Compound & Space group & System & Method & Remark & Result \\
\hline
tetragonal Sr$_2$ZrRuO$_6$ & I4/m, no. 87 & - & DFT (LDA) & - & mean density of states in a window of roughly ±0.4 eV centred on E$_F$ 0.362 states/eV per atom; near-E$_F$ spin polarization -38.22 %; largest atomic spin magnetic moment 1.250 μB \\
alpha-ZrSi & Pnma & neutral Si vacancy, 32-atom cell, Zr-rich & DFT (LDA) & doubtful: it includes the strain energy of another functional's geometry & formation energy E$_f$ 1.27 eV \\
orthorhombic HfTa$_2$ZrNbC$_5$ & Imm2, no. 44 & (010)-oriented surface, 9.0 Å film & DFT (r2SCAN) & - & calculated energy gap 0.00 eV \\
Sb₂SSeTe & - & neutral tellurium-site vacancy (V(Te)) (6-fold site) in a sheet, supercell of 20 atoms & PBE0@PBE & doubtful & ionization potential (IP) 5.52 eV \\